Computed values

Calculations on the recoil ejection of F from the surface of fluorinated α-Al2O3(1-102), with 8.2 terminal F and 8.2 bridging F per nm² (single recoil event of 8.636 eV, F knocked outward at 0° to the surface normal, starting 0.01 Å below the highest atom, 1 F-Al bond to the substrate, 1.22 nm² supercell at 0 K) with r²SCAN molecular dynamics yield a maximum restoring force on the F atom of 4.94 eV/Å, a vertical distance risen by F at the point of strongest force of 0.53 Å, a polar ejection angle θ as the F clears the surface of 16 degrees, a kinetic energy of F parallel to the surface at the moment of escape of 0.06 eV, a total kinetic energy of the slab atoms at the moment the F comes clear of 0.32 eV and a max. displacement in the slab as the F gets clear of 0.97 Å.
With r²SCAN + T-matrix and Boltzmann transport, we obtain for substitutional Er in diamond (carbon) (q = -1, without phonon-carrier scattering) (remark: this method missed its lab check on dopants that give free carriers) a number density of defects degrading the 300 K lattice thermal conductivity by 10% of 6.1e+17 cm⁻³ and a number density of defects degrading the 300 K lattice thermal conductivity by 50% of 1.3e+19 cm⁻³.
Calculations on an O atom (neighbours Zn at 1.88 Å (which has 4 O), In at 2.12 Å (6 O), In at 2.17 Å (6 O), In at 2.60 Å (5 O); 2.65 Å from the defect) at interstitial H (charge -1; as H on metal; nearest metals In at 1.9 Å, In at 1.9 Å, Zn at 3.5 Å, Zn at 3.5 Å and In at 3.6 Å) in amorphous InGaZnO_x (In/Ga/Zn molar ratio 4/2/3) with HSE06 ΔSCF on r²SCAN geometries (remark: not checked against measurements; a learned potential made the glass; usually not the lowest form at this charge; includes a lasting rearrangement of the glass; without the cell's charged background, about 0.2 eV higher per unit of positive charge) yield an E$_{B}$(O 1s) − ⟨E$_{B}$(O 1s, defect-free film)⟩ of -0.74 eV.
With DFT (r2SCAN), we obtain for wurtzite-type Al$_{0.83}$Sc$_{0.17}$N with gadolinium substituted on 12.5% of the cation sites (stress-free, Al$_{34}$Sc$_{8}$Gd$_{6}$N$_{48}$ SQS supercell, one configuration, monodomain) (remark: not checked against measurements) a piezoelectric stress constant e33 of 2.08 C/m², a piezoelectric stress constant e31 of -0.68 C/m², a piezoelectric stress constant e15 of -0.30 C/m² and a substrate-clamped piezoelectric coefficient (e$_{31}$,f) of -1.75 C/m².